Calculated properties

PET-MAD-S 1.6 (machine-learned potential) gives Na$_{2}$SnF$_{6}$ (space group P-31m) a wavenumber of the lowest-lying optical phonon at the Brillouin zone centre (negative if imaginary) of 57.89 1/cm.
r2SCAN predicts that GdCu$_{2}$ (space group Imma) (+3% equibiaxial strain in (001)) has an average volume per atom of 18 Å^3/atom.
PBEsol gives K$_{2}$MnI$_{6}$ (space group Fm-3m) an average volume per atom of 37 Å^3/atom.
HSE06 gives Zr$_{2}$CoSi$_{3}$ (space group P6$_{3}$/mmc) an elastic stiffness coefficient c$_{33}$ of 389.7 GPa, an elastic stiffness coefficient c$_{44}$ of 101.4 GPa, a Poisson's ratio (Hill) of 0.243, a v$_{L}$ (polycrystal) of 7.189 km s⁻¹, a transverse sound velocity v$_{t}$ of the polycrystalline aggregate of 4.191 km s⁻¹ and a Debye temperature from elastic constants of 569.5 K.
HSE06 predicts that Rh$_{3}$CuAl$_{4}$ (space group P4/mmm) has a heat of formation of -1.1 eV/atom.
OFR2 predicts that CoIn$_{2}$TiO$_{6}$ (space group R3) has a net magnetic moment μ of 0.3 μB per atom.
LDA gives Na$_{2}$BrI (space group P4/mmm) a heat of formation of -1.6 eV/atom.
HSE06+D3 predicts that SiHBr3 (space group P63) (at 2 GPa) has a calculated E$_{g}$^dir of 5.897 eV.
PBEsol gives VMoN$_{2}$ (space group P-6m2) an average volume per atom of 9 Å^3/atom.
r2SCAN gives ScAl3BN5 (space group Cm) (on the lattice of GaAl3BN5) a hole effective mass (harmonic mean over directions) of 1.709 mₑ.
PET-OMat-S (machine-learned potential) gives CoRh$_{4}$Ni$_{2}$Cu (space group P4mm) a compression modulus of 182 GPa.
optPBE-vdW predicts that Hf$_{2}$IrPdSi$_{2}$ (space group P2$_{1}$/c) (remark: doubtful: it includes the strain energy of another functional's geometry) has a heat of formation of -0.9 eV/atom.